First-principles data

* CsTe3TmZn (Cmcm): r²SCAN and r²SCAN+rVV10 low-frequency dielectric constant 11
* Cu2InGaO4 (P-3m1): r2SCAN low-frequency dielectric constant 10
* F6MnNb (P-1): r²SCAN+U and HSE06 low-frequency dielectric constant 7
* AsO6ScSr2 (Fm-3m): r2SCAN low-frequency dielectric constant 23